When orthorhombic GaInSe₃ (space group No. 36) is calculated with r2SCAN+rVV10, the electrons per atom (filled shells, Se 4p) is 4.5 and the band centre from the valence band top (filled shells, Se 4p) is -2.10 eV. We ran r2SCAN meta-GGA on corundum-type Nb₂Mg₄O₉ and found that its electrons per atom (filled shells, Nb 4d) is 2.5, its band centre from the valence band top (filled shells, Nb 4d) is -3.45 eV, its electrons per atom (filled shells, O 2p) is 5.1 and its band centre from the valence band top (filled shells, O 2p) is -1.95 eV. When tetragonal Pd₂La₂Te (space group No. 127) is calculated with r2SCAN+rVV10, the electrons per atom (filled shells, Te 5s) is 1.7, the band centre from the Fermi level (filled shells, Te 5s) is -12.03 eV, the electrons per atom (filled shells, Te 5p) is 4.3 and the band centre from the Fermi level (filled shells, Te 5p) is -3.80 eV. We ran r2SCAN meta-GGA on tetragonal Cu₃NiCa₂Ge₄ (space group No. 115) and found that its electrons per atom (filled shells, Ge 4p) is 3.4 and its band centre from the Fermi level (filled shells, Ge 4p) is -3.18 eV. We ran r2SCAN meta-GGA on orthorhombic Ga₂Mg₃Sr₃ (space group No. 62) and found that its electrons per atom (filled shells, Ga 4s) is 1.7, its band centre from the Fermi level (filled shells, Ga 4s) is -5.87 eV, its electrons per atom (filled shells, Ga 4p) is 3.7 and its band centre from the Fermi level (filled shells, Ga 4p) is -1.44 eV. We ran r2SCAN+rVV10 on monoclinic Ba₂K₄GeSb₄ (space group No. 9) and found that its electrons per atom (filled shells, K 3p) is 6.0, its band centre from the valence band top (filled shells, K 3p) is -14.71 eV, its electrons per atom (filled shells, Ba 5p) is 6.0, its band centre from the valence band top (filled shells, Ba 5p) is -13.55 eV, its electrons per atom (filled shells, Ge 4s) is 1.4 and its band centre from the valence band top (filled shells, Ge 4s) is -8.73 eV. When tetragonal Hf₃Te₂ (space group No. 139) is calculated with r2SCAN+rVV10, the electrons per atom (filled shells, Hf 5d) is 3.1, the band centre from the Fermi level (filled shells, Hf 5d) is -1.93 eV, the electrons per atom (filled shells, Te 5s) is 1.7, the band centre from the Fermi level (filled shells, Te 5s) is -12.17 eV, the electrons per atom (filled shells, Te 5p) is 4.3 and the band centre from the Fermi level (filled shells, Te 5p) is -3.78 eV. When monoclinic Al₁₁PdMg₁₇ (space group No. 8) is calculated with r2SCAN meta-GGA, the electrons per atom (filled shells, Pd 4d) is 9.5, the band centre from the Fermi level (filled shells, Pd 4d) is -3.71 eV, the electrons per atom (filled shells, Al 3p) is 3.1 and the band centre from the Fermi level (filled shells, Al 3p) is -3.17 eV.